Computed values

the gas-phase dissociative ionization e⁻ + ZrCl4(NHMe2) → ZrCl3(NHMe2)⁺ + Cl + 2 e⁻ / PBE0-D3(BJ)//ωB97X-D3(BJ) (remark: not checked against measurements) / thermochemical threshold at 0 K: 10.57 eV